Computed values

compound, space group, case, method, result
monoclinic zirconium(IV) oxide, P21/c, "Nb–vacancy defect pair (Nb(Zr)–Vac(O)), charge 0, spin 1/2, on the O site with 4 Zr at a mean 2.21 Å, about C1 symmetry, nucleus: Zr with 7 O at 2.05 to 2.28 Å, 3.41 Å from the atom with the most spin", HSE06, site spin magnetisation (Voronoi-cell integration) 0.007 electrons; integrated s spin density inside the atomic PAW sphere 0.001 electrons; integrated d spin density inside the atomic PAW sphere 0.005 electrons
4H-SiC, P63mc, "Ag on Si's site, 4H polytype, charge 0, spin 3/2, on the hexagonal site of Si, about C3v symmetry, nucleus: Si with 4 C at 1.85 to 1.89 Å, 3.13 Å from the atom with the most spin, mean of 3 alike", HSE06, site spin magnetisation (Voronoi-cell integration) 0.012 electrons; integrated s spin density inside the atomic PAW sphere -0.002 electrons; PAW-sphere p spin population of the atom -0.003 electrons; integrated d spin density inside the atomic PAW sphere 0.009 electrons